First-principles data

| compound | system | method | remark | reacting Si-Cl distance at the transition state [Å] | reacting Hf-O distance at the transition state [Å] | reacting Si-O distance at the transition state [Å] | reacting Hf-Cl distance at the transition state [Å] |
|---|---|---|---|---|---|---|---|
| a-SiO2 (4.1 OH/nm²) | reaction O-[C6H15Si]* + HfCl4 → O-HfCl3* + [C6H15Si]Cl at a full inhibitor layer of (tert-butyl)(dimethylamino)dimethylsilane (bound by SiMe2(tBu)(NMe2) + H* → SiC6H15* + C2H7N; 2.1 per nm²), less one molecule per cell,, surface cell area 1.45 nm² | r2SCAN+rVV10 | one patch of a glass that a learned potential made; the slab has a lower form | 2.76 | 2.18 | 2.43 | 2.44 |
| OH-covered m-HfO2(-111) (terminal hydroxyls: 2.3 nm⁻², bridging hydroxyls: 2.3 nm⁻²) | reaction O-[C3H9Si]* + HfCl4 → O-HfCl3* + [C3H9Si]Cl at a full inhibitor layer of (dimethylamino)trimethylsilane (bound by SiMe3(NMe2) + H* → SiC3H9* + C2H7N; 3.1 per nm²), surface cell area 1.31 nm² | r2SCAN+rVV10 | - | 3.45 | 3.35 | 1.71 | 2.32 |